{"formula": "RhMnTe", "sg": "F-43m", "xc": "PBEsol", "energy of formation [eV/atom]": -0.2}
{"formula": "beta-MnNi", "case": "+1% biaxial strain parallel to (001), zero out-of-plane strain", "xc": "OFR2", "density of states within about 0.2 eV of the Fermi level [states/eV per atom]": 0.713, "mean Fermi velocity [10⁵ m/s]": 3.369, "spin polarisation near the Fermi level [%]": -55.20, "largest spin moment on one atom [μB]": 3.642, "energy relative to the unstrained cell [meV/atom]": 1.455, "mean in-plane stress, positive in tension [GPa]": 2.839}
{"formula": "Re4WTi5", "sg": "P4/mmm", "case": "at 4 GPa", "xc": "PBEsol", "elastic constant C33 [GPa]": 348.5, "elastic constant C44 [GPa]": 69.84, "Poisson's ratio (Hill average)": 0.365, "longitudinal speed of sound in a polycrystal [km/s]": 5.138, "transverse speed of sound in a polycrystal [km/s]": 2.369, "elastic Debye temperature [K]": 325.3}
{"formula": "Cd4SSeTe2", "sg": "P-4m2", "xc": "Stillinger-Weber (force field)", "volume [Å³/atom]": 30}